Computed values

Formula, Case, Functional, Remark, Total cross section for ionization by electron impact at 10 eV [Å²], Total cross section for ionization by electron impact at 12 eV [Å²], Total cross section for ionization by electron impact at 15 eV [Å²], Total cross section for ionization by electron impact at 20 eV [Å²], Total cross section for ionization by electron impact at 30 eV [Å²], Total cross section for ionization by electron impact at 50 eV [Å²]
gaseous TiCl3(NH3), name: amminetrichlorotitanium, binary-encounter-Bethe (BEB) theory on G0W0 levels//ωB97X-D3(BJ), not checked against measurements, 0.0920, 0.421, 3.07, 7.15, 12.6, 16.7
gaseous Ir(NO), name: nitrosyliridium, binary-encounter-Bethe (BEB) theory on G0W0 levels//ωB97X-D3(BJ), not checked against measurements, 0.850, 2.04, 3.68, 5.85, 8.71, 10.9
gaseous ZnMe(tBu), name: (tert-butyl)(methyl)zinc, binary-encounter-Bethe (BEB) theory on G0W0 levels//ωB97X-D3(BJ), not checked against measurements, 0.272, 0.831, 2.68, 6.73, 12.5, 17.2
gaseous TaCl4(NiPr2), name: tetrachloro(diisopropylamido)tantalum, binary-encounter-Bethe (BEB) theory on Hartree-Fock orbitals with an ωB97M-V threshold, not checked against measurements, 0.111, 0.467, 2.93, 10.3, 21.1, 30.3